Computed values

We ran r²SCAN on C3NbTa5 (space group P31m) and found that its net magnetic moment μ is 0.00 μB/atom.